Simulation summary

crystal & symmetry & case & method & remark & result \\
\hline
Ca-doped BaTiO₃ perovskite (4 Ca replacing Ba per 8 f.u.) & - & single quasirandom supercell optimized at zero stress, Pmm2, pseudocubic axes ordered a ≤ b ≤ c & DFT (PBEsol) & not checked against measurements; the perovskite cell's tilts and polarity may come from its cation order; includes local shifts around the defects & mean Ti polar displacement along the a axis 0.000 angstrom; average Ti polar off-centering along b 0.000 angstrom; avg. Ti polar shift ∥ c 0.239 angstrom \\
amorphous In-Ga-Zn oxide (In:Ga:Zn = 3:2:1) & - & In atom (bonded to 6 O; 3.85 Å from the defect) at interstitial H (charge -1; as a hydroxyl; nearest metals Ga at 2.4 Å, In at 2.8 Å, In at 2.9 Å, In at 3.1 Å and Ga at 3.1 Å) & DFT (r2SCAN) & such values missed their lab check, which had only other elements; a learned potential made the glass; metals trap two of the electrons, and in HSE06 such forms are almost never as stable as charge +1; includes a lasting rearrangement of the glass & C_Q(¹¹⁵In) 189 MHz; electric-field-gradient (EFG) asymmetry η 0.61 \\
an isolated pair of neutral Si and Nb atoms & - & lowest electronic state found, classical scattering by the repulsive part of the potential, by centre-of-mass energy & scalar-relativistic PBE0 & not checked against measurements & MTCS at 100 eV 3.79 Å²; MTCS at 300 eV 2.26 Å²; MTCS at 1000 eV 1.09 Å²; MTCS at 3000 eV 0.518 Å² \\
isolated neutral Ca–Pt diatomic system & - & lowest electronic state found, head-on collision, vs. center-of-mass energy & scalar-relativistic CCSD(T) & not checked against measurements; lacks spin-orbit coupling, which matters here & apsis of the collision at 1 eV 1.756 angstrom; apsis of the collision at 3 eV 1.681 angstrom; apsis of the collision at 10 eV 1.528 angstrom; apsis of the collision at 30 eV 1.331 angstrom; apsis of the collision at 100 eV 1.081 angstrom \\
gas-phase reaction SbH2(NHMe) → SbH + MeNH2 & - & - & r²SCAN-D4//PBE0-D3(BJ) & not checked against measurements & heat of reaction at 298 K (ΔH, negative if exothermic) 73.0 kJ/mol \\
restructured amorphous InGaZnO₄ surface bearing OH groups following uptake of 0.9 HF per nm² & - & cell area 1.16 nm² & rev-vdW-DF2//r²SCAN+rVV10 & one patch of a glass that a learned potential made & E_vac(modified) − E_vac(unmodified), each relative to the potential deep in the slab 0.11 eV \\
amorphous AlOF (a-AlOF) & - & ligand transfer F* + Sn(acac)2 → acac* + SnF(acac), which hands acac to a top Al atom (originally bonded to 4 F and 2 O), cell area 1.39 nm² & RPBE//r²SCAN+rVV10 & not checked against measurements; one site of one small amorphous model; the product has a lower form; the starting site has a lower form & ΔEr from isolated reactants to desorbed products 1.70 eV; desorption energy of the gaseous reaction product -0.97 eV \\
an isolated pair of neutral Mn and Br atoms & - & lowest electronic state found, head-on collision, by centre-of-mass energy & scalar-relativistic PBE0 & not checked against measurements & apsis of the collision at 1 eV 1.761 angstrom; apsis of the collision at 3 eV 1.676 angstrom; apsis of the collision at 10 eV 1.505 angstrom; apsis of the collision at 30 eV 1.289 angstrom; apsis of the collision at 100 eV 1.024 angstrom; apsis of the collision at 300 eV 0.796 angstrom \\
amorphous HfO₂ with 6.7×10¹⁴ OH/cm² & - & reaction O-H* + MoCl5 → O-MoCl4* + HCl, in-plane cell area 1.19 nm², pressure of the gas 10 Pa & transition-state theory on optB88-vdW//r²SCAN+rVV10 & r2SCAN+rVV10 missed its lab check on sticking probabilities; includes a rearrangement of the surface; one patch of a glass that a learned potential made; other bonds change too; the saddle may be that of another motion; with estimated vibrations & log10 of the net rate per site in s⁻¹ at 150 °C, ignoring competing reactions 2.6; log10 of the net rate per site in s⁻¹ at 250 °C, ignoring competing reactions 4.0; log10 of the net rate per site in s⁻¹ at 350 °C, ignoring competing reactions 4.1; log10 of the net rate per site in s⁻¹ at 450 °C, ignoring competing reactions 4.1 \\
fifth transition state in the aqueous cleavage of the Si-O bond of SiF3-OB(OH)3⁻ (a cluster model of borosilicate glass) by HF & - & 3 further explicit waters, etchant at 1 mol/L, associative path; at this point: Si-O breaks & B3LYP-D4/C-PCM & - & Si(central)–O(leaving) bond length 2.819 angstrom; abs(ν_imag) 53 cm-1 \\
CaNi₂Si & P6₃/mmc, no. 194 & relaxed using the r2SCAN functional & HSE06 + Boltzmann transport with a constant mean free path & not checked against measurements & transverse ordinary magnetoresistance Δρ/ρ0 (three-axis mean, B × mean free path = 100 T·nm) 1.7 %; transverse ordinary magnetoresistance Δρ/ρ0 (three-axis mean, B × mean free path = 1000 T·nm) 22 %; orbital magnetoresistance with field parallel to current (average of three axes, B times mean free path = 100 T nm) 0.92 %; orbital magnetoresistance with field parallel to current (average of three axes, B times mean free path = 1000 T nm) 9.7 % \\
TaN & P-6m2 & WC-type structure, under a constant hydrostatic pressure of 4 GPa, in tension along [2-1-10], other stresses relaxed, stress and strain counted from the hydrostatic state & DFT (PBEsol) & - & true tensile stress σ at ε = 27.5% 63.7 GPa \\
interstitial H at the coincidence interface of Al-terminated θ-CuAl2(001) with Ti(0001) & - & most stable interstitial site, one solute atom per 1.08 nm², matched at 3:15 surface cells, rotated by 15°, Ti strained by 0.1% and -3.6% & DFT (r2SCAN) & not checked against measurements; an idealized interface, with no sites tried inside the Ti; the partner has distorted; the host has moments that may be an artifact; the interface was relaxed in a higher electronic state & interstitial segregation energy with respect to bulk CuAl₂ (negative if segregation is exothermic) -1.17 eV \\
aqueous cleavage of the Ge-H bond of GeH(GeH3)2-H (a cluster model of germanium) by water (helped by ethylenediamine) & - & associative attack at 1 molar etchant, with 3 more water molecules included explicitly & PBE0-D3(BJ)/SMD//B3LYP-D4 & this method missed its lab check; the change with temperature is unreliable; rough, as its top isn't a saddle; ωB97M-V's barriers for Ge and SiGe are far above those from measured etch rates & log10 of the Eyring rate constant per bond (s⁻¹) at 80 °C and 1 M etchant -10.3 \\
gas-phase oxidative addition Ir(acac)(cod) + HI → IrH(acac)(cod)I & - & acac: acetylacetonate, cod: 1,5-cyclooctadiene & transition-state theory with Eckart tunneling on PW6B95-D3(BJ)//ωB97X-D3(BJ) & the same calculation in ωB97M-V missed its lab check on rates; overstated, as the saddle lies below the reactants; may be far slower at low pressure & log10(k∞/cm³ molecule⁻¹ s⁻¹) at 100 °C -12.3; log10(k∞/cm³ molecule⁻¹ s⁻¹) at 200 °C -12.7; log10(k∞/cm³ molecule⁻¹ s⁻¹) at 300 °C -13.0; log10(k∞/cm³ molecule⁻¹ s⁻¹) at 400 °C -13.2 \\
B-niobia & - & Bᵢ & hybrid DFT (HSE06) & a lower state may be missing; a further charge may be stable; this method missed its lab check & maximum stable charge state 3 e; lowest value of q among the stable charge states 0.00 e \\